HSE06 ΔSCF on r2SCAN+rVV10 geometries run on hydroxylated (-111) surface of monoclinic HfO2 with 2.3 terminal and 2.3 bridging OH groups per nm², surface Hf atom (bonded to 6 O, and to O of the adsorbate; 1.6 Å below the adsorbate-free surface's top heavy atom) beside the adsorbed product of the step O-GaEt2* + H2O → O-GaEt(OH)* + C2H6 (earlier: GaEt3 binds at O-H and loses Et as C2H6), coverage 0.76 per nm² (remark: its lab check passed, but had no case like this; the product may have lower forms; less sure for a transition metal in a compound) finished: Hf 4f7/2 core-level shift with respect to the substrate line = 0.16 eV